Computed values

We ran a tunnelling model on r2SCAN (VASP, relaxed) on As-doped a-Ti0.50(Si,Ge)0.50/Si0.5Ge0.5 contact sample 13 (dopant on Si site 1, plane 5, coordination: 3 Ge + 1 Si) and found that its log₁₀ of the contact resistance-area product in Ω·cm² is -9.52. When a Σ11(113) rhodium grain boundary containing interstitial nitrogen at position 1 in a 2-fold supercell is calculated with DFT (r2SCAN), the segregation energy normalized by the number of defects is -0.427 eV, the grain-boundary energy γ_GB is 0.217 J/m2, the grain boundary excess volume is 0.336 Å and the grain boundary specific resistivity is 0.2901 fΩ m². We ran r2SCAN (VASP) on O_ads on (110)-oriented Mo and found that its adsorption energy of oxygen at a coverage of 1/4 ML is -4.31 eV, its adsorption energy of oxygen on increasing the coverage from 1/4 to 1/2 ML is -4.13 eV, its work function shift at 1/4 ML coverage is 0.09 eV and its perpendicular O vibrational frequency at 1/4 ML is 491 cm⁻¹. When Sb-doped a-Ti0.50(Si,Ge)0.50/Si0.5Ge0.5 contact sample 1 (dopant on Si site 1, plane 3, coordination: 2 Ge + 2 Si) is calculated with a tunnelling model on r2SCAN (VASP, relaxed, spin orbit: False), the log₁₀ of the contact resistance-area product in Ω·cm² is -9.51. When B for Ge in plane 1 (site 4, with 5 Ti, 1 Ge and 1 Si as neighbours) at a contact of amorphous Ti0.62(Si,Ge)0.38 on Si0.5Ge0.5, sample 4 is calculated with HSE06 + spin-orbit coupling, the E_seg relative to the bulk is -0.587 eV and the shift in the Schottky barrier for electrons is 0.0641 eV. We ran r2SCAN (VASP, relaxed) on substitutional S on Si site 15, coordinated by 6 Ti and 2 Si, on the film side of the interface between Si and amorphous Ti0.50Si0.50 (wide sample 8) and found that its E_seg relative to the bulk is -1.84 eV, its shift in the Schottky barrier for electrons is 0.0169 eV and its volume increase due to the dopant is 3.61 Å^3. We ran a tunnelling model on HSE06 + spin-orbit coupling on an atom of sulfur inserted among 3 Ti, 1 Ge and 3 Si neighbours in a void of the amorphous Ti0.50(Si,Ge)0.50 contact film on Si0.5Ge0.5 (sample no. 10, site no. 3) and found that its log₁₀ of the contact resistance-area product in Ω·cm² is -9.01. When Se-doped a-Ti0.50(Si,Ge)0.50/Si0.5Ge0.5 contact sample 13 (dopant on Si site 2, plane 4, coordination: 2 Ge + 2 Si) is calculated with HSE06 + spin-orbit coupling, the E_seg relative to the bulk is -1.51 eV and the shift in the Schottky barrier for electrons is -0.792 eV. We ran PET-MAD (a learned potential) on a Σ11(332) grain boundary in Cu with C in hole 1 and C for its roomy atom and found that its segregation energy normalized by the number of defects is -1.12 eV, its grain-boundary energy γ_GB is -0.434 J/m2 and its grain boundary excess volume is 0.764 Å. We ran PET-MAD (a learned potential, unrelaxed) on phosphorus in place of germanium at site 6, coordinated to 6 Ti and 2 Si, inside the amorphous Ti0.33(Si,Ge)0.67 layer contacting the Si0.5Ge0.5 substrate (sample 4) and found that its E_seg relative to the bulk is -0.889 eV. We ran PET-MAD (a learned potential) on atomic oxygen on the Os monolayer supported on Ir(111) and found that its adsorption energy of oxygen at a coverage of 1/4 ML is -3.75 eV, its adsorption energy of oxygen on increasing the coverage from 1/4 to 1/2 ML is -3.13 eV, its differential adsorption energy of oxygen on going from 1/2 to 1 monolayer is -2.60 eV and its perpendicular O vibrational frequency at 1/4 ML is 511 cm⁻¹. We ran r2SCAN (CP2K, relaxed) on Si hopping along Si³⁺-O-Si⁴⁺ at a Si(110)/SiO2 interface, model C (across 33: Si-O-Si 156°) and found that its formation energy with respect to the atom in crystalline silicon is 3.66 eV and its activation barrier E_a for the diffusion jump is 3.09 eV. We ran a tunnelling model on HSE06 + spin-orbit coupling on Si0.5Ge0.5 contacted by amorphous Ti0.50(Si,Ge)0.50 (wide sample 3) with the Si atom at site 3 of plane 5 (first neighbours: 1 Ge, 3 Si) replaced by Ga and found that its log₁₀ of the contact resistance-area product in Ω·cm² is -9.16. When a Σ11(113) grain boundary in Ir with H in hole 1 and H in hole 2 is calculated with PET-MAD (a learned potential, grain ang: 18, relaxed ang: 12), the segregation energy normalized by the number of defects is -0.328 eV, the grain-boundary energy γ_GB is -0.391 J/m2 and the grain boundary excess volume is 0.543 Å. When the Cu Σ3(111) GB with interstitial B at site 1 and Si substituting for Cu at the loose site is calculated with r2SCAN (CP2K, on a learned potential's structure), the grain boundary specific resistivity is 0.7182 fΩ m². We ran PET-MAD (a learned potential) on O2 on a one-atom-thick Cd overlayer on Re(0001) (strained by +6%, O adatoms at 1/4 ML) and found that its O2 dissociation barrier height is 0.00 eV and its energy change on dissociative chemisorption of O2 is -3.20 eV. We ran r2SCAN (VASP, four layers) on oxygen on a monolayer of Pt on Pt on Re(0001) and found that its adsorption energy of oxygen at a coverage of 1/4 ML is -0.855 eV, its adsorption energy of oxygen on increasing the coverage from 1/4 to 1/2 ML is -0.284 eV, its work function shift at 1/4 ML coverage is -0.03 eV and its perpendicular O vibrational frequency at 1/4 ML is 490 cm⁻¹. When P hopping along Si³⁺-O-Ge(for Si⁴⁺) at a Si(001)/SiO2 interface, model A (across 28: Si-O-Si 167°) is calculated with PET-MAD (a learned potential), the formation energy with respect to the atom in crystalline silicon is 4.60 eV and the activation barrier E_a for the diffusion jump is 0.234 eV. When As migration along the O-Si⁴⁺-O path at the Si(111)/SiO2 interface (model D, around site 9, Si-O-Si angles 131° and 155°) is calculated with PET-MAD (a learned potential), the formation energy with respect to the atom in crystalline silicon is 3.86 eV and the energy change ΔE of the diffusion jump is 0.795 eV. We ran PET-MAD (a learned potential) on a Σ13(510) grain boundary in Cu with S in hole 1 and C in hole 2 and its roomy atom taken out and its tight atom taken out and found that its segregation energy normalized by the number of defects is -0.641 eV and its grain boundary excess volume is 1.25 Å. We ran DFT (r2SCAN) on a Σ27(115) grain boundary in Cu with its roomy atom taken out and found that its segregation energy normalized by the number of defects is -0.177 eV, its grain-boundary energy γ_GB is 1.77 J/m2, its grain boundary excess volume is 1.01 Å and its grain boundary specific resistivity is 0.4141 fΩ m². We ran r2SCAN (CP2K, on a learned potential's structure) on Sb migration along the Si⁰–Si²⁺–O path at a thick Si(001)/SiO2 interface (model C, entry 30, Si–Si bond length 2.33 Å, Si–O–Si bond angle 141°) and found that its formation energy with respect to the atom in crystalline silicon is 3.07 eV and its energy change ΔE of the diffusion jump is -0.620 eV. We ran PET-MAD (a learned potential) on O2 on a one-atom-thick Os overlayer on Re(0001) (strained by +4%, O adatoms at 3/4 ML) and found that its O2 dissociation barrier height is 0.00 eV and its energy change on dissociative chemisorption of O2 is -5.15 eV. We ran HSE06 (CP2K, on relaxed structures, mesh: 1) on C making the Si(0)-Si(+3)-O diffusion jump at the (110)-oriented Si/SiO2 boundary subjected to -3.5% strain (structural model A, entry no. 62: 2.34 Å Si-Si bond, 150° Si-O-Si angle) and found that its energy change ΔE of the diffusion jump is 3.61 eV and its activation barrier E_a for the diffusion jump is 3.65 eV. We ran a tunnelling model on r2SCAN (our DFT code, unrelaxed) on a-Ti0.50Si0.50/Si interface model 23 with Se_Si in plane 2 (site 1, 4 Si in the first shell) and found that its log₁₀ of the contact resistance-area product in Ω·cm² is -9.46. When sample 3 of the a-Ti0.50(Si,Ge)0.50/Si0.5Ge0.5 contact stack with Al in place of Si in the amorphous layer (site 7, coordination shell of 5 Ti, 2 Ge and 1 Si) is calculated with PET-MAD (a learned potential, unrelaxed), the E_seg relative to the bulk is 0.175 eV. When H3Si–Cl bond activation via AlF insertion is calculated with OrbMol (a learned potential, on PBE0 structures), the binding energy E_b of the complex is 13.61 kJ/mol, the energy of the insertion transition state relative to the free reactants is 83.32 kJ/mol and the energy of reaction is -113.01 kJ/mol. We ran DFT (r2SCAN) on B in a void of the film (site 2, with 1 Ti and 2 Si as neighbours) at a contact of amorphous Ti0.50Si0.50 on Si, sample 4 and found that its volume increase due to the dopant is 15.2 Å^3, its residual ΔE after dopant removal is 0.00055 eV and its absolute value of the volume change that persists after the dopant is removed is 0.22 Å^3. When oxygen on Re(0001) at +3% strain is calculated with the mean of r2SCAN and BEEF-vdW, the adsorption energy of oxygen at a coverage of 1/4 ML is -3.76 eV, the adsorption energy of oxygen on increasing the coverage from 1/4 to 1/2 ML is -3.63 eV, the work function shift at 1/4 ML coverage is 0.095 eV, the perpendicular O vibrational frequency at 1/4 ML is 518 cm⁻¹ and the energy to exchange the top two layers with adsorbed oxygen is 0.00 eV per atom. We ran DFT (r2SCAN) on Sb-doped a-Ti0.50Si0.50/Si contact sample 7 (dopant on Si site 2, layer 2, coordination: 1 Ti + 4 Si) and found that its volume increase due to the dopant is 9.56 Å^3, its residual ΔE after dopant removal is 0.013 eV and its absolute value of the volume change that persists after the dopant is removed is 2.0 Å^3. When a (21-30) boundary between ruthenium grains with S inserted in cavity 1 and O in cavity 2 is calculated with PET-MAD (a learned potential), the segregation energy normalized by the number of defects is -1.86 eV, the grain-boundary energy γ_GB is -0.441 J/m2 and the grain boundary excess volume is 0.696 Å. We ran PET-MAD (a learned potential) on atomic oxygen on the Nb monolayer supported on Mo(110) and found that its adsorption energy of oxygen at a coverage of 1/4 ML is -5.61 eV, its adsorption energy of oxygen on increasing the coverage from 1/4 to 1/2 ML is -5.26 eV, its differential adsorption energy of oxygen on going from 1/2 to 1 monolayer is -4.70 eV and its perpendicular O vibrational frequency at 1/4 ML is 497 cm⁻¹.